Simulation summary

trigonal MoNbN [P3m1] was studied in PBEsol, where its V/N equals 12.7 Å^3/atom.

hexagonal indium mononitride (under biaxial strain of -0.5% in the (11-20) plane) was studied in GFN1-xTB (tight binding), where its minimum optical phonon frequency ω_min at the Γ point (imaginary modes negative) equals 67.42 cm^-1.